Computed values

We ran PBE0-D3(BJ)//ωB97X-D3(BJ) on the gas-phase dissociation RhCp(PMe3) → RhCp + PMe3 (remark: not checked against measurements; a ground state's spin is unsure) and found that its bond dissociation energy D_0 is 2.02 eV. When interstitial Mn in C (space group Fd-3m) (charge +1, no free-carrier scattering, 1e20 defects/cm³) is calculated with PBEsol (partly with r²SCAN force constants) + T-matrix and Boltzmann transport (remark: the same calculation in r2SCAN missed its lab check on dopants that give free carriers; from a small supercell, whose images affect the defect strongly; rough, as a distortion around the defect is nearly unstable), the suppression of the phonon thermal conductivity at 300 K is 86 % and the additional thermal resistivity at 300 K is 2.6 m K/kW.